DFT results

r2SCAN gives a (11-20)-oriented surface of Ti6Ta2Mo in P-3 (11.8 Å film) a DOS within ~0.2 eV of E_F of 1.206 states/eV per atom.
GAM gives a free-standing 2D crystal of MnPSe4 in C2/m (2 layers) a DOS within ~0.2 eV of E_F of 0.363 states/eV per atom, a spin polarization near E_F of 11.94 % and a largest atomic spin magnetic moment of 3.257 μB.
r2SCAN gives a free-standing 2D crystal of NbSn3S8 in P2/m (2 layers) (remark: doubtful: the cells may differ in a second way, such as a distortion that only some of them made, so their differences needn't come from the stated change) a DOS within ~0.2 eV of E_F of 0.172 states/eV per atom.
rMS-RPBEl gives a (0 0 1)-oriented surface of VGe in P213 (7.2 Å film) a DOS within ~0.2 eV of E_F of 0.715 states/eV per atom.
HSE06 gives a (10-10)-oriented surface of BaLa2Se3 in P-3m1 (7.5 Å film) a DOS within ~0.2 eV of E_F of 0.690 states/eV per atom.
PBEsol gives the (100) surface of CuAl11 in C2/m (21.7 Å film) a DOS within ~0.2 eV of E_F of 0.390 states/eV per atom.
PBEsol gives the (110) surface of V3Fe2 in P4/mmm (4.1 Å film) a DOS within ~0.2 eV of E_F of 1.285 states/eV per atom and a largest atomic spin magnetic moment of 0.000 μB.
HSE06+D3(BJ) predicts that a free-standing 2D crystal of Nb2RhS6 in C2/m (2 layers) has a DOS within ~0.2 eV of E_F of 0.160 states/eV per atom.